HSEsol gives tetragonal Mo2 Ru3 Ti1 (P4/mmm, no. 123) (lattice fixed to that of TiTa₂Ru₃) a mean density of states in a window of roughly ±0.2 eV centred on E_F of 0.885 states/eV per atom.
r²SCAN gives rhombohedral Pt1 Rh1 (R3̄m, no. 166) a mean density of states in a window of roughly ±0.2 eV centred on E_F of 1.624 states/eV per atom, an average v_F of 4.367 10⁵ m/s, a Drude plasma energy ħω_p averaged over directions of 8.775 eV, an in-plane Drude plasma frequency of 8.568 eV, an intraband plasma energy for polarisation parallel to the c axis of 9.174 eV and a directionally averaged resistivity–mean free path product of 3.584 10⁻¹⁶ Ω m².